DFT results

Cu2OSe (Cc) was studied in r²SCAN, where its volume equals 14.9 Å³/atom.
Ba4SeTe3 (Cmmm) was studied in LDA, where its calculated band gap equals 1.52 eV.